Calculated properties

Compound; Space group; Functional; ε_∞ (HSE06)
RbB2F7; C2; HSE06, on the structure from r2SCAN+rVV10; 1.71